| Crystal | System | Functional | Remark | min. d(C–Zr), adsorbate C to surface Zr [Å] | min. d(F–Zr), adsorbate F to surface Zr [Å] | min. d(C–O), adsorbate C to surface O [Å] | Largest change in C–F bond distance upon adsorption [Å] |
|---|---|---|---|---|---|---|---|
| adsorption structure of CF<sub>2</sub> on bare, non-hydroxylated m-ZrO<sub>2</sub>(-111) | coverage 0.75 per nm², intact | r2SCAN+rVV10 | partly dissociated, with a bond stretched by over 18%; at best metastable, as a reacted form is lower in r2SCAN+rVV10; a bond of the surface opens | 2.42 | 2.33 | 1.36 | 0.250 |